Simulation summary

compound & system & theory & remark & result \\
\hline
Σ27 (115)[1-10] symmetric tilt grain boundary in fluorite NiSi2 & - & RPBE & not checked against measurements & specific grain boundary energy 0.595 J/m2 \\
Σ51 (117)[1-10] symmetric tilt grain boundary in diamond-cubic Ge & - & HSE06 & not checked against measurements; may depend on the cell's size & specific grain boundary energy 0.509 J/m2 \\
Σ5 (210)[001] symmetric tilt grain boundary in bcc W & - & r2SCAN & this method missed its lab check & interfacial energy of the grain boundary 2.856 J/m2; excess volume per area, ΔV/A 0.30 Å \\
asymmetric 58° (5 $\bar{7}$ 2 11)/(5 $\bar{3}$ $\bar{2}$ $\bar{1}$) grain boundary in hcp Ru & - & r2SCAN & not checked against measurements & interfacial energy of the grain boundary 2.18 J/m2 \\
Σ59 (7-13)[11-2] symmetric tilt grain boundary in rock-salt TiN & - & RPBE & not checked against measurements & specific grain boundary energy 1.982 J/m2 \\
(305)[010] symmetric tilt grain boundary in WSi$_{2}$ with the C11b structure & - & RPBE & not checked against measurements; a lower structure may exist & specific grain boundary energy 1.864 J/m2 \\
the Σ39 (111) twist grain boundary in fcc Cu & - & RPBE & the same calculation in r2SCAN missed its lab check & specific grain boundary energy 0.336 J/m2 \\
Σ59(7$\bar{1}$3)[11$\bar{2}$] symmetric tilt GB in fcc Au & - & r2SCAN & this method missed its lab check; a lower structure may exist & specific grain boundary energy 0.437 J/m2; GB excess volume per unit area 0.35 Å \\
the Σ39 (752)[-111] symmetric tilt grain boundary in fcc Ir & - & RPBE & the same calculation in r2SCAN missed its lab check & specific grain boundary energy 1.670 J/m2 \\
Σ3 (111)[1-10] symmetric tilt grain boundary in bcc Nb & - & RPBE & the same calculation in r2SCAN missed its lab check; a lower structure of the clean boundary exists & specific grain boundary energy 1.299 J/m2 \\
the Σ43 (335)[1-10] symmetric tilt grain boundary in diamond-cubic Si & - & r2SCAN & not checked against measurements; may depend on the cell's size & specific grain boundary energy 0.394 J/m2; GB excess volume per unit area 0.27 Å \\
Σ25 (534)[11-2] symmetric tilt grain boundary in fcc Rh & - & r2SCAN & this method missed its lab check & interfacial energy of the grain boundary 1.33 J/m2; excess volume per area, ΔV/A 0.25 Å \\
the Σ3 (110) twist grain boundary in fcc Al & - & PBEsol & the same calculation in r2SCAN missed its lab check & specific grain boundary energy 0.524 J/m2 \\
(10$\bar{1}$1) twinning boundary in the WC-type phase of WC & - & PBEsol & not checked against measurements & specific grain boundary energy 2.173 J/m2 \\
the Σ27 (115)[1-10] symmetric tilt grain boundary in L12 Al3Sc & - & r2SCAN & not checked against measurements & interfacial energy of the grain boundary 0.957 J/m2; excess volume per area, ΔV/A 0.37 Å \\
the (114)[1-10] symmetric tilt grain boundary in C11b MoSi2 & - & r2SCAN & not checked against measurements & interfacial energy of the grain boundary 1.927 J/m2; excess volume per area, ΔV/A 0.18 Å \\
[110]-axis ATGB with a 70.5° tilt angle and (0 0 1)/($\bar{2}$ 2 1) boundary planes in CsCl-structure RuAl & - & r2SCAN & not checked against measurements & interfacial energy of the grain boundary 1.27 J/m2 \\
Σ3 (441)/(225) asymmetric tilt grain boundary about [1$\bar{1}$0] in NiAl (CsCl structure) & - & RPBE & not checked against measurements; a lower structure may exist & specific grain boundary energy 0.688 J/m2 \\
Σ9 (114)[1-10] symmetric tilt grain boundary in bcc Ta & - & PBEsol & the same calculation in r2SCAN missed its lab check; may depend on the cell's size & specific grain boundary energy 1.328 J/m2 \\
beta-Ga$_{2}$O$_{3}$ ($\bar{3}$01) twin GB & - & r2SCAN & not checked against measurements & specific grain boundary energy 1.076 J/m2; GB excess volume per unit area 0.41 Å \\
31° ($\bar{1}$ 1 $\bar{5}$)/(2 $\bar{1}$ 4) asymmetric grain boundary in C54-TiSi$_{2}$ & with a the shortest axis and c the longest & RPBE & not checked against measurements & interfacial energy of the grain boundary 1.41 J/m2 \\
the (32-54) twin boundary in WC-type MoP & - & RPBE & not checked against measurements & specific grain boundary energy 1.638 J/m2 \\
(30$\bar{3}$4)/(30$\bar{3}$4) symmetric tilt interface with common [1$\bar{2}$10] axis between two grains of hcp Os & - & RPBE & the same calculation in r2SCAN missed its lab check & specific grain boundary energy 2.150 J/m2 \\
(32$\bar{5}$1) twin boundary in TaN with the WC structure & - & r2SCAN & not checked against measurements & specific grain boundary energy 2.971 J/m2; GB excess volume per unit area 0.42 Å \\
Σ13 (431)[-111] symmetric tilt grain boundary in fluorite CoSi2 & - & PBEsol & not checked against measurements; may include another fault beside the boundary; a lower structure may exist & specific grain boundary energy 1.188 J/m2 \\
Σ11 (441)/(-2-25)[1-10] asymmetric tilt grain boundary in bcc Mo & - & PBEsol & the same calculation in r2SCAN missed its lab check & specific grain boundary energy 2.133 J/m2 \\
Σ19 (532)[-111] symmetric tilt grain boundary in CsCl-type RhAl & - & r2SCAN & not checked against measurements & interfacial energy of the grain boundary 1.346 J/m2; excess volume per area, ΔV/A 0.33 Å \\
Σ3 (441)‖(225)[1$\bar{1}$0] asymmetric tilt grain boundary in CsCl-type IrAl & - & r2SCAN & not checked against measurements & interfacial energy of the grain boundary 1.414 J/m2; excess volume per area, ΔV/A 0.46 Å \\
asymmetric (1 $\bar{3}$ $\bar{1}$)/($\bar{4}$ 2 $\bar{1}$) GB with 78° misorientation in MnP-type RhSi & - & PBEsol & not checked against measurements; a lower structure may exist & interfacial energy of the grain boundary 1.09 J/m2 \\
hcp Zr (32$\bar{5}$3) twin boundary & - & r2SCAN & this method missed its lab check; a lower structure may exist; may depend on the cell's size & interfacial energy of the grain boundary 0.631 J/m2; excess volume per area, ΔV/A 0.00 Å \\
(20$\bar{2}$1)/(20$\bar{2}$1) symmetric tilt interface with common [1$\bar{2}$10] axis between two grains of hcp Ti & - & RPBE & the same calculation in r2SCAN missed its lab check & specific grain boundary energy 0.445 J/m2 \\